First-principles data

We ran r2SCAN+rVV10 on an N atom (in C6H18N3Si; bonded to 2 C and Si; N-C 1.47 to 1.48 Å, N-Si 1.79 Å) of reacted SiH(NMe2)3 (split into C6H18N3Si (on Si) and H (on Ni)) on NiSi(010) (clean surface, Pnma indexing, b = shortest axis) (coverage 0.89 per nm²) (remark: the thin slab distorts; the surface is metastable, as it has a lower form; other products may be lower) and found that its height above the adsorbate-free surface's top heavy atom is 2.3 Å.
When polar orthorhombic (Pca21) Hf0.5Zr0.5O2 with Ca on 3.12% of the cation sites and compensating vacancies on 1.56% of the O sites ((111) film at 0% biaxial strain, one quasi-random Zr16Hf15CaO63 cell, single domain, axis 1 the long one and 3 along the polarization as counted from fluorite) is calculated with r2SCAN+rVV10 (remark: not checked against measurements), the piezoelectric constant d33,f of a clamped film (along its normal) is -2.13 pm/V.
We ran ωB97M-V//ωB97X-D3(BJ) on the gas-phase dissociation CoMe(CO)2 → Co(CO)2 + CH3 (remark: not checked against measurements; the double hybrid and the other functionals disagree) and found that its bond dissociation energy at 0 K is 1.96 eV.
We ran transition-state theory on HSE06-D3(BJ)//r2SCAN+rVV10 on the reaction RuO4 → RuO4* (in which the surface's Si-N bond parts) at a full inhibitor layer of hexafluoroacetylacetone (enol) (bound by Hhfac + NH2* → C5HO2F6* + NH3; 1.7 per nm²) on amorphous Si3N4 with 4.3 NH2 and 4.3 NH per nm² (1.16 nm² cell, gas at 10 Pa) (remark: not checked against measurements; a structure isn't fully relaxed; from a constrained structure, not a true saddle; its edge-sharing tetrahedra may be unusually reactive; one patch of a glass that a learned potential made; the slab has a lower form; with estimated vibrations) and found that its log10 of the rate constant of the reaction from the adsorbed state in s⁻¹ (250 °C) is -10.8.
We ran RPBE ΔSCF on r2SCAN+rVV10 geometries on a surface Ir atom (bonded to 9 Ir, and to O of the adsorbate; 0.1 Å above the adsorbate-free surface's top heavy atom) beside intact adsorbed HCOOH on bare Ir(111) (coverage 0.98 per nm²) and found that its core-level Ir 4f7/2 binding energy (from the Fermi level, calibrated to one measured line) is 60.67 eV and its core-level Ir 4f7/2 binding-energy shift (relative to the substrate's own line) is -0.14 eV.
When an O atom (bonded to 1 In and 3 Zn; 3.56 Å from the defect) at interstitial H (charge -1; as a hydroxyl; nearest metals Ga at 2.4 Å, Zn at 2.5 Å, Ga at 2.5 Å, Zn at 2.7 Å and Zn at 2.8 Å) in amorphous InGaZnO₄ generated with a cooling rate of 3 K/ps is calculated with LAK on r2SCAN geometries (remark: such values missed their lab check; a learned potential made the glass; it may ionize in a larger cell; metals trap two of the electrons, and in HSE06 such forms are almost never as stable as charge +1; includes a lasting rearrangement of the glass), the quadrupole coupling C_Q of ¹⁷O is 2.50 MHz.
We ran ωB97M-V/SMD//B3LYP-D4 on the fourth intermediate in the aqueous cleavage of the Ge-O bond of Ge(OH)F2-OGe(OH)3 (a cluster model of GeO2) by H3PO4 (3 further explicit waters, etchant at 1 mol/L, associative path; at this point: adduct) and found that its Ge-O Wiberg bond order (bond to the leaving group) is 0.28, its intrinsic atomic orbital charge on the central Ge is 1.78 e and its intrinsic atomic orbital charge on the leaving O is -0.78 e.
When a NiAl bicrystal (CsCl structure type) with Ni atoms replaced by P at its Σ9 (221)[11̄0] symmetric tilt boundary (1.35 solute atoms per nm²) is calculated with RPBE (remark: not checked against measurements; a lower structure may exist), the segregation energy from the same sort of site in bulk NiAl (negative if bound) (most stable site) is -1.46 eV.
When an isolated 2.95 nm thick (110) slab of RuAl in Pm3̄m (14 atomic layers, with 7.9 O atoms/nm² adsorbed in an ordered layer on the top face, 300 K, current along [1-10]) is calculated with DFT-r2SCAN (remark: not checked against measurements; magnetic here, unlike the bulk, perhaps spuriously; functionals differ widely on its moments), the ballistic conductance per width is 31.6 G₀/nm, the ballistic conductance per cross-sectional area is 0.828 ×10¹⁵ S/m², the ratio to the bulk's ballistic conductance per area is 0.608, the ratio to the bulk's conductivity (at the same constant relaxation time) is 0.469, the share of the ballistic conductance in the majority spin channel is 48 % and the ratio to the clean film's ballistic conductance (along the same crystal direction) is 0.897.
When the gas-phase dissociative ionization e⁻ + Ru(allyl)I(CO)2 → Ru(allyl)(CO)2 + I⁺ + 2 e⁻ is calculated with PBE0-D3(BJ)//ωB97X-D3(BJ) (remark: not checked against measurements; includes a large, rough spin-orbit shift), the thermochemical threshold energy at 0 K is 12.52 eV.
When C at a vacancy trap site in Ta in Im3̄m (C next to 6 Ta, including the vacancy's formation, C taken from CH4 with release of H2) is calculated with PBEsol on rescaled r2SCAN geometries (remark: not checked against measurements), the solution energy (without zero-point energy) is 3.11 eV and the solution energy (with zero-point energy from r2SCAN) is 2.58 eV.
When the reaction Si-O + NH3 → Si-NH2 + H-O of one molecule with one Si-O bond in amorphous SiOCN with 11% H (modelled as Si40O40N18C10H14) (at one 1.64 Å bond picked as typical, with the attacked Si bonded to 4 O, and the leaving O to 2 Si at an angle of 114° to the bond, at the transition state) is calculated with r2SCAN+rVV10 (remark: the glass is a bond-switching model; the search may have missed a lower form), the Bader charge of the attacked Si is 3.21 e, the Bader charge of the leaving O is -1.54 e, the Bader charge of the molecule's N is -1.57 e and the Bader charge of the transferred H is 0.62 e.